elemental silicon, (111) face, 18.8 Å film, hydrogen-capped / LDA / ionization potential 4.6 eV
InGaSeTe in P-6m2, neutral Ga-on-In antisite, 32-atom cell, from the pure elements / LDA (remark: doubtful: it includes the strain energy of another functional's geometry) / formation energy -0.1 eV
SbGaSe<sub>2</sub>Te in R3m / GGA-PBE (remark: doubtful: it includes the strain energy of another functional's geometry) / formation energy -0.2 eV per atom
LaYAl<sub>2</sub>O<sub>6</sub> in R32, neutral Vac<sub>O</sub> (5-fold site), 40-atom cell, from the pure elements / GGA-PBE / formation energy 6.2 eV